Task: estimate the PET-OMat-S (machine-learned potential) result for the point defect Zr_Sr in Zn₅Sr (space group P6/mmm, no. 191) (substitution level 1/6).
Answer: energy of substitution 0.57 eV

Q: What does r2SCAN give for the point defect Se_Br (5-fold site) in HfRb₂ClBr₅ (space group I4mm, no. 107) (substitution level 1/20)?
A: The net μ_spin per cell is 1 μ_B and the largest single-site spin moment (m_max) is 0.577 μ_B.